DFT results

Formula; Symmetry; Method; Result
orthorhombic WMo₂Ru₅; Fmm2; r²SCAN; "5d orbital population per W atom (occupied states) 4.8; barycentre of the filled part of the W 5d band referenced to the Fermi energy -3.01 eV; 4d orbital population per Mo atom (occupied states) 5.1; barycentre of the filled part of the Mo 4d band referenced to the Fermi energy -2.78 eV; 4d orbital population per Ru atom (occupied states) 7.2; barycentre of the filled part of the Ru 4d band referenced to the Fermi energy -2.86 eV"
cubic TiVMoGa; F-43m; r²SCAN; "abs. cross section per particle volume (small sphere in water, 400–700 nm) 8.6 μm²/μm³; abs. cross section per particle volume (small sphere in water, 700–1350 nm) 3.3 μm²/μm³"
Ti2Mn3Co; R-3m; r²SCAN; "magnetization 1.00 T; spin polarisation at the Fermi level -30 %"
tetragonal La₃Ni₄P₄O₂; I4/mmm; r²SCAN; density of electronic states at εF 0.39 per eV per atom